{"formula": "KSiF5", "sg": "#194", "xc": "GGA-PBE", "formation energy [eV/atom]": -3.12}